Simulation summary

[r2SCAN+rVV10] hydrogen-terminated diamond(100) (2×1), a single H on every dimer atom, etch step Cl2(g) → 2 Cl (near the surface, with no covalent bond to it), with none of the surface's bonds parted (the first reaction of Cl2 near the C-C dimer bond of (*C)2(*CH)CH), 1.01 nm² cell (remark: its electronic state is in doubt): Cl-Cl distance at the transition state (a bond that the reaction breaks) = 3.45 Å, lower bound on the transition state's imaginary frequency = 290 cm-1